[rev-vdW-DF2] WSe₂ multilayer (6 layers, AbA/BcB/AbA/BcB/CaC/AbA stacking, bottom to top), sites lettered from the bottom, anions in capitals (remark: not checked against measurements): atom-averaged electrostatic potential of layer 2 minus that of layer 1 (counting from the bottom) = -41.0 mV, atom-averaged electrostatic potential of layer 3 minus that of layer 2 (counting from the bottom) = 50.5 mV, atom-averaged electrostatic potential of layer 4 minus that of layer 3 (counting from the bottom) = -52.1 mV, atom-averaged electrostatic potential of layer 5 minus that of layer 4 (counting from the bottom) = -53.6 mV, atom-averaged electrostatic potential of layer 6 minus that of layer 5 (counting from the bottom) = -62.2 mV